Simulation summary

r2SCAN run on Ba5GaIr2O11 (Pnma) finished: magnetization M = 0.00 μB/atom
r2SCAN run on YbReO3 (Pnma) finished: magnetization M = 0.00 μB/atom
r2SCAN run on Co2Ni4Ga2C (P4/mmm) finished: magnetization M = 0.00 μB/atom
r²SCAN+U run on NiTi2O5 (Cmcm) finished: magnetization M = 0.00 μB/atom
r²SCAN+U run on Ca3MnO4 (Pmmm) finished: magnetization M = 0.00 μB/atom
r2SCAN run on AgAs2O6 (C2/c) finished: magnetization M = 0.00 μB/atom
r²SCAN+U run on Cd2PdNpO6 (C2/m) finished: magnetization M = 0.00 μB/atom
r²SCAN+U+rVV10 run on LiSrMnBr6 (P312) finished: magnetization M = 0.44 μB/atom
r²SCAN+U run on Na2ScPuO6 (R-3) finished: magnetization M = 0.00 μB/atom
r²SCAN+rVV10 run on CsRuSe2 (C2/c) finished: magnetization M = 0.00 μB/atom
r2SCAN run on LaMnZr2N4 (Cmcm) finished: magnetization M = 0.00 μB/atom
r2SCAN run on Hf2Mn17 (P1) finished: magnetization M = 0.00 μB/atom
r2SCAN run on MgNi6Sn (P-6m2) finished: magnetization M = 0.00 μB/atom
r²SCAN+U run on MgNiGa4O8 (R3m) finished: magnetization M = 0.00 μB/atom
r2SCAN run on Ba3InTi2O9 (P-3m1) finished: magnetization M = 0.07 μB/atom
r²SCAN+U run on Ni7(PO4)6 (C2/m) finished: magnetization M = 0.00 μB/atom
r2SCAN run on Ba2EuReO6 (Fm-3m) finished: magnetization M = 0.80 μB/atom
r2SCAN run on SrIrO3 (R-3c) finished: magnetization M = 0.20 μB/atom
r2SCAN run on BaCaAu2Ge2 (P-3m1) finished: magnetization M = 0.00 μB/atom
r2SCAN run on Zr3Ti2Zn3 (Immm) finished: magnetization M = 0.17 μB/atom
r²SCAN+U run on Ca2LaMn4AmO12 (Pm) finished: magnetization M = 1.00 μB/atom
r²SCAN+U+rVV10 run on CdFe2Br8 (C2/m) finished: magnetization M = 0.00 μB/atom
r2SCAN run on Zr5Ni2Al (I4/mmm) finished: magnetization M = 0.00 μB/atom
r2SCAN run on Sc2ZrCo (P4/mmm) finished: magnetization M = 0.00 μB/atom